Crystal & System & Functional & Remark & Smallest separation between an Mo atom of the molecule and an Cl atom of an inhibitor [Å] & Mo height of the precursor above the pristine layer's top heavy atom [Å] & Total Bader charge of the adsorbed molecule [e] \\
\hline
amorphous Si₃N₄, surface groups: 4.3 NH₂/nm² + 4.3 NH/nm² & MoO2Cl2 adsorbed on a full inhibitor layer of trichloro(propyl)silane (bound by Si(nPr)Cl3 + H* → SiC3H7Cl2* + HCl; 2.6 per nm²), slab cell with a surface area of 1.16 nm² & r2SCAN+rVV10 & one patch of a glass that a learned potential made; the slab has a lower form & 3.39 & -0.5 & -0.02 \\